Calculations on the (101) surface of CaNi4Si2 (I4/mcm) (7.6 Å film) with MGGAC yield an average DOS within approximately ±0.2 eV of the Fermi level of 0.556 states/eV per atom. Calculations on MgHg2S3 (Imm2) with HSE06 yield a calculated widest gap in the density of states around E_F of 1.507 eV and a calculated energy gap between occupied and unoccupied states of 1.507 eV. With HSE06, we obtain for Ge6S3SeTe2 (Pm) a calculated widest gap in the density of states around E_F of 0.832 eV and a calculated energy gap between occupied and unoccupied states of 0.832 eV. Calculations on a (110) slab of L10 VRh (15.3 Å film) with vdW-DF yield an average DOS within approximately ±0.2 eV of the Fermi level of 1.109 states/eV per atom.